A surface Zn atom (bonded to 2 O and 2 F, and to F of the adsorbate; 2.7 Å below the adsorbate-free surface's top heavy atom) beside reacted ClF3 (split into ClF2 (on O and Zn) and F (on Zn)) on wurtzite ZnO(10$\bar{1}$0) fluorinated to 11.9 F/nm² (coverage 0.75 × 10¹⁴ cm⁻²) was studied in r2SCAN ΔSCF on r2SCAN+rVV10 geometries (remark: its lab check passed, but had no case like this; the surface is metastable, as it has a lower form; its calibration, in a metal, may not carry over; other products may be lower), where its Zn 2p3/2 core-level binding energy (CLBE, from the surface's pre-adsorption vacuum level, aligned to one measured peak) equals 1028.87 eV.